Computed values

Formula; System; Method; Remark; Energy relative to the bulk rutile (P42/mnm) phase without strain [meV per cation]; Energy of the equally strained crystal that it was cut from relative to the bulk rutile (P42/mnm) phase without strain [meV per cation]
a free-standing (001) film of 6 cation layers cut from brookite (Pbca) TiO2; indexed on a 9.2 × 5.4 × 5.1 Å cell, at -2% biaxial strain, bare; one-shot HSE06 on r2SCAN+rVV10 orbitals and geometries; "not checked against measurements; these methods wrongly put other TiO2 phases below rutile"; 242.9; -20.4